Crystal; Symmetry; Method; Result
CaRe3(OH)3S4·3H2O; P-3; r2SCAN+rVV10; "K/G 2.54; longitudinal speed of sound 3.62 km s⁻¹; shear wave velocity 1.84 km s⁻¹; average sound velocity 2.06 km s⁻¹; Debye temperature θ_D 268 K; minimum phonon thermal conductivity 0.78 W/m-K"
trigonal K3ErV2O8; -; DFT-r2SCAN; "electron effective mass in the ab plane 1.5 mₑ; m_e*[001] 3.6 mₑ"
Ba2AmTaO6; R-3; DFT-r2SCAN; "E_above_hull 0.0 meV per atom; E_coh per atom 6.40 eV/atom; crystallographic density D_x 8.41 g/cc; formation energy E_f calculated with spin–orbit coupling (SOC) -3.280 eV/atom"
PbCo(SeO4)2; C2/m; r2SCAN+U; "occupation n_6s per Pb atom 1.9; lead 6s band centre (filled states only, valence band top at zero) -5.52 eV; occupation n_6p per Pb atom 0.8; lead 6p band centre (filled states only, valence band top at zero) -3.96 eV; occupation n_3d per Co atom 7.2; cobalt 3d band centre (filled states only, valence band top at zero) -2.24 eV"